DFT results

Task: estimate the r²SCAN result for orthorhombic SrPdGa2Ge in Imm2.
Answer: plasma frequency 4.80 eV, rms Fermi velocity 7.84 ×10⁵ m/s, resistivity times mean free path 17.1 ×10⁻¹⁶ Ω m², lowest plasma frequency 4.64 eV, highest plasma frequency 5.03 eV and resistivity times mean free path along best axis 15.6 ×10⁻¹⁶ Ω m²

Q: What does r²SCAN give for orthorhombic Ni2Pd3Pt3 in Immm?
A: The plasma frequency is 6.21 eV, the rms Fermi velocity is 5.26 ×10⁵ m/s, the resistivity times mean free path is 7.68 ×10⁻¹⁶ Ω m², the lowest plasma frequency is 5.81 eV, the highest plasma frequency is 6.53 eV and the resistivity times mean free path along best axis is 7.00 ×10⁻¹⁶ Ω m².

Q: What does r²SCAN give for monoclinic Y6SbP2Se3 in C2/m?
A: The plasma frequency is 3.22 eV, the rms Fermi velocity is 5.61 ×10⁵ m/s, the resistivity times mean free path is 28.5 ×10⁻¹⁶ Ω m², the lowest plasma frequency is 2.61 eV, the highest plasma frequency is 3.69 eV and the resistivity times mean free path along best axis is 22.6 ×10⁻¹⁶ Ω m².

Task: estimate the r²SCAN result for hexagonal Sc3In.
Answer: plasma frequency 2.33 eV, rms Fermi velocity 2.51 ×10⁵ m/s, resistivity times mean free path 24.9 ×10⁻¹⁶ Ω m², lowest plasma frequency 2.30 eV, highest plasma frequency 2.37 eV and resistivity times mean free path along best axis 24.7 ×10⁻¹⁶ Ω m²

Q: What does r²SCAN give for orthorhombic Au2BiP2 in Cmcm?
A: The plasma frequency is 4.97 eV, the rms Fermi velocity is 7.56 ×10⁵ m/s, the resistivity times mean free path is 16.5 ×10⁻¹⁶ Ω m², the lowest plasma frequency is 4.49 eV, the highest plasma frequency is 5.46 eV and the resistivity times mean free path along best axis is 14.1 ×10⁻¹⁶ Ω m².

Q: What does r²SCAN give for rhombohedral DyAl3 in R-3m?
A: The plasma frequency is 4.26 eV, the rms Fermi velocity is 6.74 ×10⁵ m/s, the resistivity times mean free path is 19.1 ×10⁻¹⁶ Ω m², the lowest plasma frequency is 4.25 eV, the highest plasma frequency is 4.27 eV and the resistivity times mean free path along best axis is 19.0 ×10⁻¹⁶ Ω m².

Task: estimate the r²SCAN result for orthorhombic Ca3Pd4Sn4 in Immm.
Answer: plasma frequency 4.55 eV, rms Fermi velocity 6.32 ×10⁵ m/s, resistivity times mean free path 15.6 ×10⁻¹⁶ Ω m², lowest plasma frequency 3.01 eV, highest plasma frequency 5.47 eV and resistivity times mean free path along best axis 11.8 ×10⁻¹⁶ Ω m²

Task: estimate the r²SCAN result for tetragonal Ta3Nb5 in P4/mmm.
Answer: plasma frequency 8.12 eV, rms Fermi velocity 5.81 ×10⁵ m/s, resistivity times mean free path 4.58 ×10⁻¹⁶ Ω m², lowest plasma frequency 7.76 eV, highest plasma frequency 8.30 eV and resistivity times mean free path along best axis 4.31 ×10⁻¹⁶ Ω m²

Q: What does r2SCAN+rVV10 give for rhombohedral CrTi3S8 in R-3m?
A: The plasma frequency is 2.27 eV, the rms Fermi velocity is 3.47 ×10⁵ m/s, the resistivity times mean free path is 35.0 ×10⁻¹⁶ Ω m², the lowest plasma frequency is 1.12 eV, the highest plasma frequency is 2.66 eV and the resistivity times mean free path along best axis is 26.4 ×10⁻¹⁶ Ω m².

Q: What does r²SCAN give for VMo5 in Cmmm?
A: The plasma frequency is 7.44 eV, the rms Fermi velocity is 8.21 ×10⁵ m/s, the resistivity times mean free path is 7.70 ×10⁻¹⁶ Ω m², the lowest plasma frequency is 7.25 eV, the highest plasma frequency is 7.59 eV and the resistivity times mean free path along best axis is 7.24 ×10⁻¹⁶ Ω m².

Task: estimate the r²SCAN result for tetragonal TiRh5P in P4/mmm.
Answer: plasma frequency 4.77 eV, rms Fermi velocity 4.92 ×10⁵ m/s, resistivity times mean free path 11.7 ×10⁻¹⁶ Ω m², lowest plasma frequency 4.64 eV, highest plasma frequency 5.03 eV and resistivity times mean free path along best axis 10.7 ×10⁻¹⁶ Ω m²

Task: estimate the r²SCAN result for BaCaMg2In4 in R-3m.
Answer: plasma frequency 3.39 eV, rms Fermi velocity 6.97 ×10⁵ m/s, resistivity times mean free path 31.6 ×10⁻¹⁶ Ω m², lowest plasma frequency 2.93 eV, highest plasma frequency 3.60 eV and resistivity times mean free path along best axis 29.1 ×10⁻¹⁶ Ω m²

Task: estimate the r2SCAN+rVV10 result for NbPo2 in R3m.
Answer: plasma frequency 0.85 eV, rms Fermi velocity 1.91 ×10⁵ m/s, resistivity times mean free path 144 ×10⁻¹⁶ Ω m², lowest plasma frequency 0.60 eV, highest plasma frequency 0.95 eV and resistivity times mean free path along best axis 112 ×10⁻¹⁶ Ω m²

Task: estimate the r²SCAN result for hexagonal YPd2Al in P63/mmc.
Answer: plasma frequency 5.17 eV, rms Fermi velocity 5.78 ×10⁵ m/s, resistivity times mean free path 11.7 ×10⁻¹⁶ Ω m², lowest plasma frequency 4.35 eV, highest plasma frequency 5.53 eV and resistivity times mean free path along best axis 10.6 ×10⁻¹⁶ Ω m²

Task: estimate the r²SCAN result for tetragonal Mg4TaPd15 in P4/mmm.
Answer: plasma frequency 3.69 eV, rms Fermi velocity 3.40 ×10⁵ m/s, resistivity times mean free path 15.0 ×10⁻¹⁶ Ω m², lowest plasma frequency 2.81 eV, highest plasma frequency 4.06 eV and resistivity times mean free path along best axis 12.9 ×10⁻¹⁶ Ω m²

Task: estimate the r²SCAN result for trigonal MgPd2CuGa2 in P-3m1.
Answer: plasma frequency 7.85 eV, rms Fermi velocity 11.0 ×10⁵ m/s, resistivity times mean free path 8.93 ×10⁻¹⁶ Ω m², lowest plasma frequency 7.64 eV, highest plasma frequency 7.96 eV and resistivity times mean free path along best axis 8.63 ×10⁻¹⁶ Ω m²

Q: What does r²SCAN give for LaCo2Zn9 in I41/amd?
A: The plasma frequency is 2.36 eV, the rms Fermi velocity is 2.70 ×10⁵ m/s, the resistivity times mean free path is 26.3 ×10⁻¹⁶ Ω m², the lowest plasma frequency is 1.71 eV, the highest plasma frequency is 2.63 eV and the resistivity times mean free path along best axis is 21.7 ×10⁻¹⁶ Ω m².

Q: What does r²SCAN give for hexagonal La5Pb3I in P63/mcm?
A: The plasma frequency is 1.43 eV, the rms Fermi velocity is 2.40 ×10⁵ m/s, the resistivity times mean free path is 61.7 ×10⁻¹⁶ Ω m², the lowest plasma frequency is 1.17 eV, the highest plasma frequency is 1.85 eV and the resistivity times mean free path along best axis is 37.4 ×10⁻¹⁶ Ω m².

Q: What does r²SCAN give for cubic AlCr4Se8 in F-43m?
A: The plasma frequency is 0.80 eV, the rms Fermi velocity is 0.81 ×10⁵ m/s, the resistivity times mean free path is 70.1 ×10⁻¹⁶ Ω m² and the spin polarisation of current is 100 %.

Q: What does r²SCAN give for orthorhombic La2IrSi in Amm2?
A: The plasma frequency is 3.01 eV, the rms Fermi velocity is 3.20 ×10⁵ m/s, the resistivity times mean free path is 19.2 ×10⁻¹⁶ Ω m², the lowest plasma frequency is 1.69 eV, the highest plasma frequency is 3.51 eV and the resistivity times mean free path along best axis is 14.3 ×10⁻¹⁶ Ω m².

Q: What does r²SCAN give for tetragonal Ca2RhIr3Ga4 in P-4m2?
A: The plasma frequency is 3.81 eV, the rms Fermi velocity is 5.67 ×10⁵ m/s, the resistivity times mean free path is 19.8 ×10⁻¹⁶ Ω m², the lowest plasma frequency is 2.62 eV, the highest plasma frequency is 4.28 eV and the resistivity times mean free path along best axis is 15.8 ×10⁻¹⁶ Ω m².

Task: estimate the r²SCAN result for rhombohedral Ir3Cu2 in R-3m.
Answer: plasma frequency 6.11 eV, rms Fermi velocity 4.98 ×10⁵ m/s, resistivity times mean free path 7.32 ×10⁻¹⁶ Ω m², lowest plasma frequency 4.73 eV, highest plasma frequency 6.69 eV and resistivity times mean free path along best axis 6.26 ×10⁻¹⁶ Ω m²

Q: What does r²SCAN give for rhombohedral Co2Sn3 in R-3c?
A: The plasma frequency is 3.76 eV, the rms Fermi velocity is 5.11 ×10⁵ m/s, the resistivity times mean free path is 20.9 ×10⁻¹⁶ Ω m², the lowest plasma frequency is 2.90 eV, the highest plasma frequency is 4.13 eV and the resistivity times mean free path along best axis is 17.7 ×10⁻¹⁶ Ω m².

Task: estimate the r²SCAN result for tetragonal Sr2Pd3InGe4 in P-4m2.
Answer: plasma frequency 4.76 eV, rms Fermi velocity 6.61 ×10⁵ m/s, resistivity times mean free path 14.8 ×10⁻¹⁶ Ω m², lowest plasma frequency 3.54 eV, highest plasma frequency 5.27 eV and resistivity times mean free path along best axis 12.3 ×10⁻¹⁶ Ω m²